Simulation summary

Formula	Symmetry	System	Theory	Remark	Result
hexafluoroacetylacetone (enol) adsorbed on Si(111), with one H on each top Si atom	-	coverage 0.87 per nm², reacted: C5H3O2F6 (with H from the surface, on Si)	ωB97M-V//r2SCAN+rVV10	not checked against measurements; other products may be lower	reactive chemisorption energy, gas-phase reference (negative = exothermic) -1.86 eV
Zn(hfac) adsorbed on Rh(111)	-	hfac: hexafluoroacetylacetonate	rev-vdW-DF2	this method missed its lab check	formation energy referenced to solid Zn and gas-phase H2O, CH4, HF and H2 7.65 eV
(101) surface of α-cristobalite SiO2 with a single-silanol density of 4.9 nm⁻²	-	surface O atom (bonded to H, and to C of the adsorbate; accepting an H bond from O, donating an H bond to O; 1.0 Å above the adsorbate-free surface's top heavy atom) beside reacted HCHO (turned into CH3O2 (with OH from the slab, on Si)), adsorption density 0.61 nm⁻²	r2SCAN ΔSCF on r2SCAN+rVV10 geometries	its lab check passed, but had no case like this; other products may be lower	O 1s XPS peak position on a binding-energy scale zeroed at the adsorbate-free surface's vacuum level and calibrated with one measured line 538.72 eV; O 1s relative binding energy (substrate line set to zero) 0.75 eV; O 1s core-level shift excluding final-state screening, relative to the same line of the substrate 0.28 eV; final-state component of the O 1s CLS (referenced to the substrate line) 0.47 eV
gaseous NI2⁺	-	triplet, cation of: nitrogen diiodide	r2SCAN-D4//ωB97X-D3(BJ)	the singlet is spin-contaminated, so the true gap may differ much; a ground state's spin is unsure	relative electronic energy of the singlet (triplet = 0) 0.03 eV
amorphous Al2O3 surface at a coverage of 7.2 OH per nm²	-	Si atom (in Cl2Si; bonded to 2 Cl, and to O and Al of the surface) of reacted SiCl2 (turned into Cl2HOSi (with OH from the slab, on Al)), adsorption density 0.90 nm⁻²	PBEsol ΔSCF on r2SCAN+rVV10 geometries	not checked against measurements; one small patch, and a learned potential made the glass; the surface is metastable, as it has a lower form; other products may be lower	silicon 2p3/2 core-electron binding energy shift (ΔCEBE) from Si bonded to 2 Cl in gaseous SiCl2 -2.68 eV
BH3(ads) → BH2(ads) + H(ads) on the Ru(10-11) surface	-	-	RPBE//rev-vdW-DF2	-	activation energy from the adsorbed reactant 0.21 eV; saddle-point energy with respect to the gaseous reactant -2.21 eV
C14 WBe2	P63/mmc, hexagonal	r²SCAN geometry	r2SCAN	-	average carrier speed at the Fermi level 4.32 ×10⁵ m/s
gas-phase reaction Ru(cyclo[CHCHCHCHN])(EtCp) + SiH(NH2)3 → RuH(EtCp) + Si(NH2)3(cyclo[NCHCHCHCH])	-	second reactant: a molecular model of a hydride on nitride; surface modeled: silicon nitride	transition-state theory with Eckart tunneling on PW6B95-D3(BJ)//ωB97X-D3(BJ)	not checked against measurements; in ωB97M-V at 300 °C it's limited by the products' separation, so only an upper bound; another of the model's groups binds in the highest saddle, which may lie too low	common logarithm of the high-pressure limiting rate coefficient in cm³ molecule⁻¹ s⁻¹ at 100 °C -35.7; common logarithm of the high-pressure limiting rate coefficient in cm³ molecule⁻¹ s⁻¹ at 200 °C -29.8; common logarithm of the high-pressure limiting rate coefficient in cm³ molecule⁻¹ s⁻¹ at 300 °C -26.0; common logarithm of the high-pressure limiting rate coefficient in cm³ molecule⁻¹ s⁻¹ at 400 °C -23.4
clean AlAs(110)	-	gain peak (mostly the rock of CH3 bonded to C) in the infrared difference spectrum (after less before, reacting groups only, field normal to the surface, 20 cm-1 line width) of the step AsH2C(CH3)3(g) → AsHC(CH3)3* + H* (at two bonded surface atoms (bare Al and bare As)), 1.4 nm² surface cell	r2SCAN+rVV10	the product may have lower forms	harmonic vibrational wavenumber ν̃ 1174 cm-1
the gas-phase dissociative electron attachment e⁻ + SiOCl(OH) → SiO(OH) + Cl⁻	-	-	r2SCAN-D4//ωB97X-D3(BJ)	not checked against measurements	0 K thermochemical threshold energy 0.84 eV
clean p(2×2)-reconstructed Si0.5Ge0.5(100) surface with asymmetric dimers	-	C atom (in C2H6Al; bonded to 3 H and Al) of reacted AlMe3 (split into C2H6Al (on Ge and Si) and CH3 (on Si)), adsorption density 0.82 nm⁻²	r2SCAN ΔSCF on r2SCAN+rVV10 geometries	its lab check passed, but had no case like this; one random arrangement of the alloy; other products may be lower	C 1s XPS peak position on a binding-energy scale zeroed at the adsorbate-free surface's vacuum level and calibrated with one measured line 288.75 eV
gaseous F2	-	-	PBE0-D3(BJ)	-	F-F distance 1.38 Å